[r²SCAN+rVV10] pristine platinum (111) substrate, I atom (bonded to 3 Pt of the surface; one of 2 alike) of reacted SiH2I2 (split into SiH (on Pt), H (on Pt) and 2 × I (on Pt)), at a coverage of 0.94/nm² (remark: other products may be lower): shortest bond length I-Pt (to the surface) = 2.69 Å, longest bond length I-Pt (to the surface) = 2.70 Å, height above the adsorbate-free surface's top heavy atom = 2.1 Å